DFT results

crystal & space group & functional & result \\
\hline
MgSc2Ru & P4/mmm & HSE12s & calculated band gap 0.00 eV \\
BaSb$_4$O$_6$ & P4/mmm & SevenNet-l3i5 (machine-learned potential) & lowest zone-center optical phonon frequency (negative if imaginary) -375.8 cm-1 \\